Simulation summary

* Ti$_2$Cr$_2$C$_3$N (R$\bar{3}$m, no. 166), (11$\bar{2}$0) facet, film 5.9 angstroms in thickness: DFT (PBEsol) E$_{surf}$ 2.9 J/m^2
* PdCu$_8$ (I4/mmm, no. 139), (100) facet, film 15.3 angstroms in thickness: DFT (PBEsol) E$_{surf}$ 1.9 J/m^2
* Y$_2$ScAlN$_4$ (C2/m, no. 12), (010) facet, film 4.9 angstroms in thickness: PET-MAD-S 1.6+D3(BJ) (machine-learned potential) E$_{surf}$ 2.7 J/m^2
* Ir2AuZn3 (P4/mmm), (110) surface, 4.4 Å film: HISS (remark: doubtful: it includes the strain energy of another functional's geometry) E$_{surf}$ 1.7 J/m^2